First-principles data

When the formation of [Au(C<sub>2</sub>H<sub>7</sub>NO)(H<sub>2</sub>O)]⁺ from [Au(H<sub>2</sub>O)<sub>2</sub>]⁺ and C<sub>2</sub>H<sub>7</sub>NO in aqueous solution with release of H<sub>2</sub>O (ligand, in any protonation state: ethanolamine) is calculated with ωB97M-V/SMD//B3LYP-D4 with 12 explicit outer waters plus a DLPNO-CCSD(T) correction found without them (remark: the same calculation in ωB97M-V/SMD missed its lab check; the method's mean absolute error on like measurements is 2.3 log units), the decadic logarithm of the complexation constant at 25 °C is 11.7.

We ran r²SCAN-D4/SMD//B3LYP-D4 with no outer waters on the displacement of 3 H<sub>2</sub>O from aqueous [Bi(H<sub>2</sub>O)<sub>8</sub>]³⁺ by one C<sub>4</sub>H<sub>4</sub>O<sub>6</sub>²⁻ ion to form [Bi(C<sub>4</sub>H<sub>4</sub>O<sub>6</sub>)(H<sub>2</sub>O)<sub>5</sub>]⁺ (ligand, in any protonation state: L-tartrate) (remark: the same calculation in ωB97M-V/SMD missed its lab check; the method's mean absolute error on like measurements is 8.8 log units) and found that its decadic logarithm of the complexation constant at 25 °C is 16.3.

When the reaction [Ni(HO<sub>2</sub>)<sub>2</sub>(H<sub>2</sub>O)<sub>4</sub>] + HO<sub>2</sub>⁻ ⇌ [Ni(HO<sub>2</sub>)<sub>3</sub>(H<sub>2</sub>O)<sub>3</sub>]⁻ + H<sub>2</sub>O in aqueous solution (ligand, in any protonation state: peroxide) is calculated with r²SCAN-D4/SMD//B3LYP-D4 with no outer waters (remark: the same calculation in ωB97M-V/SMD missed its lab check; the method's mean absolute error on like measurements is 8.8 log units), the decadic logarithm of the complexation constant at 25 °C is 10.9.

When [Cu(H<sub>2</sub>O)<sub>6</sub>]²⁺(aq) + C<sub>6</sub>H<sub>5</sub>N<sub>3</sub>(aq) ⇌ [Cu(C<sub>6</sub>H<sub>5</sub>N<sub>3</sub>)(H<sub>2</sub>O)<sub>5</sub>]²⁺(aq) + H<sub>2</sub>O (ligand, in any protonation state: benzotriazole) is calculated with r²SCAN-D4/SMD//B3LYP-D4 with no outer waters (remark: the same calculation in ωB97M-V/SMD missed its lab check; the method's mean absolute error on like measurements is 8.8 log units; a structure keeps a stray imaginary mode), the decadic logarithm of the complexation constant at 25 °C is 3.4.

When the aqueous equilibrium [In(H2O)6]³⁺ + C2H4NO2⁻ ⇌ [In(C2H4NO2)(H2O)4]²⁺ + 2 H2O (ligand, in any protonation state: acetohydroxamate) is calculated with ωB97M-V/SMD//B3LYP-D4 with no outer waters (remark: this method missed its lab check; the method's mean absolute error on like measurements is 8.1 log units), the decadic logarithm of the complexation constant at 25 °C is 23.3 and the ΔG° of reaction at 25 °C is -132.9 kJ mol⁻¹.

We ran PBE0-D3(BJ)/SMD//B3LYP-D4 with no outer waters on aqueous complex formation ([Mn(H<sub>2</sub>O)<sub>6</sub>]^2+ + C<sub>5</sub>H<sub>7</sub>O<sub>2</sub>^- = [Mn(C<sub>5</sub>H<sub>7</sub>O<sub>2</sub>)(H<sub>2</sub>O)<sub>4</sub>]^+ + 2 H<sub>2</sub>O) (ligand, in any protonation state: acetylacetonate) (remark: the same calculation in ωB97M-V/SMD missed its lab check; the method's mean absolute error on like measurements is 8.8 log units) and found that its decadic logarithm of the complexation constant at 25 °C is 13.5.

We ran PBE0-D3(BJ)/SMD//B3LYP-D4 with 12 explicit outer waters on [Cr(NH<sub>3</sub>)<sub>5</sub>(H<sub>2</sub>O)]³⁺ + NH<sub>3</sub> ⇌ [Cr(NH<sub>3</sub>)<sub>6</sub>]³⁺ + H<sub>2</sub>O in water (remark: the same calculation in ωB97M-V/SMD missed its lab check; the method's mean absolute error on like measurements is 2.2 log units) and found that its decadic logarithm of the complexation constant at 25 °C is 2.4.

When the aqueous equilibrium [In(H2O)6]³⁺ + C2H2N3⁻ ⇌ [In(C2H3N3)(OH)(H2O)4]²⁺ + H2O (ligand, in any protonation state: 1,2,4-triazole) is calculated with r²SCAN-D4/SMD//B3LYP-D4 with 12 explicit outer waters (remark: the same calculation in ωB97M-V/SMD missed its lab check; the method's mean absolute error on like measurements is 1.9 log units), the decadic logarithm of the complexation constant at 25 °C is 6.9.

We ran ωB97M-V/C-PCM//B3LYP-D4 with no outer waters on the binding of C<sub>6</sub>H<sub>4</sub>O<sub>2</sub>²⁻ to [Ba(H<sub>2</sub>O)<sub>9</sub>]²⁺ yielding [Ba(C<sub>6</sub>H<sub>4</sub>O<sub>2</sub>)(H<sub>2</sub>O)<sub>8</sub>] + H<sub>2</sub>O in aqueous solution (ligand, in any protonation state: catecholate) (remark: the same calculation in ωB97M-V/SMD missed its lab check) and found that its decadic logarithm of the complexation constant at 25 °C is 20.3.

When the aqueous equilibrium [In(H2O)6]³⁺ + C2H3N3 ⇌ [In(C2H3N3)(H2O)5]³⁺ + H2O (ligand, in any protonation state: 1,2,3-triazole) is calculated with DLPNO-CCSD(T)/CBS//B3LYP-D4 plus ωB97M-V/SMD solvation with no outer waters (remark: the same calculation in ωB97M-V/SMD missed its lab check; the method's mean absolute error on like measurements is 9.5 log units), the decadic logarithm of the complexation constant at 25 °C is 2.3.

We ran ωB97M-V/SMD//B3LYP-D4 with 12 explicit outer waters on the aqueous equilibrium [Ga(H2O)6]³⁺ + C2H3N4⁻ ⇌ [Ga(C2H4N4)(OH)(H2O)4]²⁺ + H2O (ligand, in any protonation state: 3-amino-1,2,4-triazole) (remark: this method missed its lab check; the method's mean absolute error on like measurements is 1.8 log units) and found that its decadic logarithm of the complexation constant at 25 °C is 12.0 and its ΔG° of reaction at 25 °C is -68.6 kJ mol⁻¹.

When the aqueous binding of C<sub>6</sub>H<sub>4</sub>O<sub>2</sub>²⁻ to [Cu(H<sub>2</sub>O)<sub>6</sub>]²⁺ yielding [Cu(C<sub>6</sub>H<sub>4</sub>O<sub>2</sub>)(H<sub>2</sub>O)<sub>2</sub>] + 4 H<sub>2</sub>O (ligand, in any protonation state: catecholate) is calculated with r²SCAN-D4/SMD//B3LYP-D4 with 12 explicit outer waters (remark: the same calculation in ωB97M-V/SMD missed its lab check; the method's mean absolute error on like measurements is 1.9 log units; a ligand is largely a radical, so the oxidation state is only formal), the decadic logarithm of the complexation constant at 25 °C is 14.7.